cubic Rb in Im-3m, -1.6% equibiaxial strain in (001) / DFT (PBEsol) (remark: doubtful: the k-mesh, or the interpolation on it, may be too coarse) / ρ(300 K): 14.6 uOhm cm [experiment: unstrained Rb (bcc, Im-3m): resistivity 12.5 μΩ cm (293.15 K)]
alpha-B in R-3m, at 2.5 GPa / PET-MAD-S 1.6 (machine-learned potential) / lattice thermal conductivity at 300 K, averaged over x, y and z: 103.6 W/(m K) / lattice thermal conductivity perpendicular to the c axis at 300 K: 96.73 W/(m K) / lattice thermal conductivity in the c direction at 300 K: 117.4 W/(m K) / average lattice thermal conductivity of the isotopically pure crystal at 300 K: 118.8 W/(m K) [experiment: B (phase not stated) at ambient pressure: thermal conductivity 27 W/(m K) (300 K), thermal conductivity 28.6 W/(m K) (polycrystal, 293 K); B (β-rhombohedral, R-3m) at ambient pressure: thermal conductivity 27.4 W/(m K) (298 K)]